crystal	symmetry	case	method	result
Ta3B2	Cmmm	spin-orbit: if heavy	the Boltzmann equation for a metal (on r²SCAN's electron-phonon coupling, with PBEsol's spin-orbit correction)	phonon-limited resistivity at 300 K 11.49 μΩ cm; phonon-limited resistivity at 300 K along the best direction in r2SCAN, with any correction for spin-orbit coupling 8.15 μΩ cm; ratio of the highest to the lowest resistivity by direction in r2SCAN, with any correction for spin-orbit coupling 2.25; mean free path of electrons at 300 K in r2SCAN, with any correction for spin-orbit coupling 14.9 nm; Drude lifetime of the electrons at 300 K in r2SCAN, with any correction for spin-orbit coupling 20.7 fs; resistivity at 300 K of a square wire 8 nm wide in r2SCAN, with any correction for spin-orbit coupling 23.3 μΩ cm
SrLa2Se2S2	Pnma	-	HSE06	calculated least direct gap 2.33 eV; density 4.89 g/cm³; energy above competing phases 71 meV/atom
YMg5Al9C10	Cm	-	r²SCANh, of the electrons alone, at long wavelengths	birefringence 0.241; refractive index 2.771
ZnGe4Te5	P3m1	-	DD-RSH-CAM with spin-orbit coupling	calculated band gap 0.8 eV
ScZr3MoTc7	P3m1	-	r2SCAN	volume 17 Å³/atom
(11-20) ordered InAs0.25P0.75 surface	P63mc	-	r²SCAN+rVV10	surface energy 0.7 J/m2
beryllium silicate	I-42m	-	r2SCAN	net moment 0.0 μB/atom
Cr4TiMoN6	Pmmn	-	r2SCAN	bulk modulus 291 GPa